Simulation summary

| Crystal | Symmetry | System | Theory | Result |
|---|---|---|---|---|
| ZrFe$_{4}$Au | F-43m, cubic | biaxially strained by -1% in the (001) plane | DFT-PBEsol | density of states within about 0.2 eV of the Fermi level 1.035 states/eV per atom; spin polarisation near the Fermi level -46.54 %; largest spin moment on one atom 1.962 μB; energy relative to the unstrained cell 2.627 meV/atom; mean in-plane stress, positive in tension -3.091 GPa |
| Si$_{5}$C$_{3}$Ge$_{2}$ | I-4m2, tetragonal | biaxially strained by -1.6% in the (001) plane | optB88-vdW | density of states within about 0.2 eV of the Fermi level 0.202 states/eV per atom |
| PdAu$_{2}$Zn$_{2}$ | R-3m, rhombohedral | pressure: 3 GPa | DFT-PBEsol | density of states within about 0.2 eV of the Fermi level 0.219 states/eV per atom |
| L11 PtCu | R-3m, rhombohedral | biaxially strained by +4.5% in the (11-20) plane | MS1 | density of states within about 0.2 eV of the Fermi level 0.448 states/eV per atom; mean Fermi velocity 7.358 10⁵ m/s; energy relative to the unstrained cell 60.31 meV/atom; mean in-plane stress, positive in tension 16.34 GPa |
| ScMnAsO | P4/nmm | - | PBEsol+SOC | density of states within about 0.2 eV of the Fermi level 0.490 states/eV per atom; largest spin moment on one atom 1.952 μB; largest orbital moment on one atom, in size 0.031 μB |
| Zr$_{2}$Co$_{2}$Ag | Immm, orthorhombic | - | HSEsol | density of states within about 0.2 eV of the Fermi level 0.436 states/eV per atom; spin polarisation near the Fermi level -7.74 %; largest spin moment on one atom 1.402 μB |
| Eu$_{2}$PdCuP$_{2}$ | P-6m2, hexagonal | - | DFT-HSE06 | density of states within about 0.2 eV of the Fermi level 0.244 states/eV per atom; spin polarisation near the Fermi level 43.65 %; largest spin moment on one atom 6.929 μB |
| CaZr$_{2}$Co$_{2}$ | I4/mmm, tetragonal | - | r²SCAN+rVV10 | density of states within about 0.2 eV of the Fermi level 0.786 states/eV per atom |